| compound | space group | functional | remark | energy of mixing from InGa2Al3P6 and InGa2Al3As6 in the Cm structure [meV/atom] |
|---|---|---|---|---|
| InGa2Al3As4P2 | P1 | PW91 | doubtful: it includes the strain energy of another functional's geometry | 4.278 |